r2SCAN+U gives triclinic LiO2Ti [P-1] a bulk modulus of 114 GPa.
r2SCAN predicts that tetragonal Cu4Si6Zr3 [I4/mmm] has a bulk modulus of 142 GPa.
r2SCAN gives tetragonal CMgSbSc2 [P4/mmm] a bulk modulus of 98 GPa.
r2SCAN predicts that orthorhombic Ga2LaSr [Amm2] has a bulk modulus of 40 GPa.
r2SCAN gives MnRu5Al6 [Immm] a bulk modulus of 195 GPa.
r2SCAN gives TiNi4Ga [C2/m] a bulk modulus of 194 GPa.
r2SCAN predicts that tetragonal Ru3Ti2Y [P4/mmm] has a bulk modulus of 182 GPa.
r2SCAN gives tetragonal CaMg12 [I4/mmm] a bulk modulus of 37 GPa.
r2SCAN predicts that Li2ZnGeO4 [Pmn21] has a bulk modulus of 96 GPa.
r2SCAN gives orthorhombic Ca2O4Zr [Pbam] a bulk modulus of 134 GPa.
r2SCAN gives monoclinic GeRh6Ti5 [P2/m] a bulk modulus of 208 GPa.
r2SCAN predicts that monoclinic In5Zn2Zr4 [P2/m] has a bulk modulus of 98 GPa.
r2SCAN+U+rVV10 gives rhombohedral Cl6MnNa2 [R-3] a bulk modulus of 18 GPa.
r2SCAN gives monoclinic CoIr2 [C2/m] a bulk modulus of 306 GPa.
r2SCAN predicts that YCoS3 [Pnma] has a bulk modulus of 101 GPa.
r2SCAN+rVV10 predicts that monoclinic C12H9I2N3Pb [Cc] has a bulk modulus of 13 GPa.
r2SCAN predicts that cubic Ir3Si7 [Im-3m] has a bulk modulus of 206 GPa.
r2SCAN+rVV10 gives C11H12F2O4 [C2] a bulk modulus of 14 GPa.
r2SCAN predicts that Ta2WMo6 [C2/m] has a bulk modulus of 263 GPa.
r2SCAN gives orthorhombic Co5Ga6Mn [Immm] a bulk modulus of 165 GPa.
r2SCAN+U predicts that SrYCr2O8 [F222] has a bulk modulus of 107 GPa.
r2SCAN gives AlCMo2 MAX phase a bulk modulus of 209 GPa.
r2SCAN predicts that tetragonal Cu3La4O4S4 [I-42m] has a bulk modulus of 82 GPa.
r2SCAN+U gives β-CoO4S a bulk modulus of 84 GPa.